fcc Ag, (311) facet, 12.2 Å film; SCC-DFTB (tight binding); surface energy γ 1.24 J/m2; vs experimental value: Ag (Fm-3m): mean surface energy = 1.14 J/m²
Ca2Fe2Ge2N in C2/m, (010) surface, 5.9 Å film; r2SCAN; density of states within about 0.2 eV of the Fermi energy 0.363 states/eV per atom; spin polarization around the Fermi energy 41.00 %; max. atomic spin moment m_s 2.620 μB
Na4CdAs2 in R-3m, (11-20) facet, 10.2 Å film; HISS (remark: doubtful: it includes the strain energy of another functional's geometry); surface energy γ 0.37 J/m2
Mg4La2PtCu in Amm2, neutral La vacancy (next to 10 Mg and 3 Pt), 32-atom cell, from the pure elements; HSE06 (remark: doubtful: it includes the strain energy of another functional's geometry); E_form 2.60 eV
Sr2Rh4GeSb3 in P-4m2, neutral Rh vacancy (site 1 of 3), 30-atom cell, from the pure elements; r2SCAN; E_form 0.99 eV
HgZn2S3 in Imm2, (100) facet, 5.8 Å film; HSE06; calculated minimum vertical band gap 2.802 eV
Ta6Co7 in R-3m, (10-11) facet, 12.3 Å film; PBEsol; work function 4.34 eV
SrMnZrN3 in P21/m, (001) surface, 14.6 Å film; r2SCAN (remark: doubtful); work function 2.54 eV
CsVP2S7 in C2, neutral S vacancy (site 4 of 4), 33-atom cell, from the pure elements; HSE06; E_form 1.24 eV
EuC2 in I4/mmm; HISS; density of states within about 0.2 eV of the Fermi energy 0.305 states/eV per atom; spin polarization around the Fermi energy 89.13 %; max. atomic spin moment m_s 6.760 μB
CsRb2IrO4 in I-4m2, neutral O vacancy, 32-atom cell, from the pure elements; vdW-DF-C09 (remark: doubtful: it includes the strain energy of another functional's geometry); E_form 2.41 eV
AgCd2AlS4 in I-42m; r2SCAN; ΔE_f -0.88 eV per atom
EuRhSi3 in I4mm; PBEsol; cell volume per atom 17.0 Å³/atom
Cs2PbSbH in P21/m, (010) facet, 9.3 Å film; HISS; ionization potential 2.88 eV
Al3InO6 in Cm; PBEsol; ΔE_f -2.69 eV per atom
Mg2GeSiO6 in P21/c, neutral Si-on-Mg antisite, 40-atom cell; r2SCAN; mean outward displacement of first-shell atoms from the defect site 0.086 angstrom; largest displacement magnitude among host-lattice atoms 0.278 angstrom